Calculated properties

Within transition-state theory on HSE06-D3(BJ)//r²SCAN+rVV10, the reaction O-H* + O-B(OEt)2* → (O)2B(OEt)* + EtOH (later ligand exchange; following O-H* + B(OEt)3 → O-B(OEt)2* + EtOH; the grafted B is bonded to one O of the surface) on SiO2 (amorphous, OH coverage 4.1 nm⁻²) (slab area 1.45 nm² per cell) (remark: r2SCAN+rVV10 missed its lab check on barriers; one patch of a glass that a learned potential made) is found to have a log10 of the rate constant of crossing the barrier in s⁻¹ (100 °C) of -0.7, a log10 of the rate constant of crossing the barrier in s⁻¹ (200 °C) of 1.8, a log10 of the rate constant of crossing the barrier in s⁻¹ (300 °C) of 3.4 and a log10 of the rate constant of crossing the barrier in s⁻¹ (400 °C) of 4.6.
The reaction Ge-H* + TiCl4 → Ge-Cl* + TiHCl3 (ligand's swap with surface hydrogen) on Ge(100)-(2×1), with one H on each dimer atom (1.28 nm² cell) was studied in transition-state theory on rev-vdW-DF2//r²SCAN+rVV10 (remark: not checked against measurements; the products lie above the transition state), where its log10 of the rate constant of crossing the barrier in s⁻¹ (from the adsorbed state, 300 °C) equals 3.5 and its log10 of the rate constant of crossing the barrier in s⁻¹ (from the adsorbed state, 400 °C) equals 4.7.
The reaction GeCl3* → GeCl2* + Cl* (decomposition of an adsorbed fragment; the group's Cl moves to a surface Si atom that is two bonds from its site, and its Ge atom bonds to a surface Si atom that is two bonds from its site) at the two atoms of one dimer (Si-GeCl3 and Si-Cl) on otherwise clean Si(001)-(2×1) surface (periodic surface cell, 2.36 nm²) was studied in transition-state theory on r²SCAN+rVV10 (remark: this method missed its lab check on barriers; may be too high, as neighbouring dimers tilt alike at a saddle; the path was followed in a higher electronic state; the surface rearranged as it relaxed), where its log10 of the rate constant of crossing the barrier in s⁻¹ (from the start of the path, 400 °C) equals 10.4, its log10 of the rate constant of crossing the barrier in s⁻¹ (from the start of the path, 600 °C) equals 11.1, its log10 of the rate constant of crossing the barrier in s⁻¹ (from the start of the path, 800 °C) equals 11.4 and its log10 of the rate constant of crossing the barrier in s⁻¹ (from the start of the path, 1000 °C) equals 11.7.
The reaction Ta-N-H* + TaCl5 → Ta-N-TaCl4* + HCl (next cycle's ligand exchange; following N-H* + TaCl5 → N-TaCl4* + HCl and then N-TaCl4* + NH3 → N-TaCl3(NH2)* + HCl and then N-TaCl3(NH2)* + NH3 → N-TaCl2(NH2)2* + HCl and then N-TaCl2(NH2)2* + NH3 → N-TaCl(NH2)3* + HCl and then N-TaCl(NH2)3* + NH3 → N-Ta(NH2)4* + HCl; the grafted Ta is bonded to one NH of the surface) on β-Si3N4(0001) with 6.0 NH2 and 6.0 NH per nm² (1.50 nm² cell) was studied in transition-state theory on RPBE//r²SCAN+rVV10 (remark: r2SCAN+rVV10 missed its lab check on barriers; a lower path may exist; the saddle may be that of another motion), where its log10 of the rate constant of crossing the barrier in s⁻¹ (from the adsorbed state, 100 °C) equals 4.9, its log10 of the rate constant of crossing the barrier in s⁻¹ (from the adsorbed state, 200 °C) equals 6.8, its log10 of the rate constant of crossing the barrier in s⁻¹ (from the adsorbed state, 300 °C) equals 7.9 and its log10 of the rate constant of crossing the barrier in s⁻¹ (from the adsorbed state, 400 °C) equals 8.8.